Simulation summary

- orthorhombic Ca3Pt2Au (100) (Cmmm), d_slab = 7.4 Å: PET-MAD-S 1.6 (machine-learned potential) surface energy 0.8 J/m2
- tetragonal Ir3Rh (100) (I4/mmm), d_slab = 7.6 Å: DFT-HSE06 (remark: doubtful: it includes the strain energy of another functional's geometry) surface energy 3.3 J/m2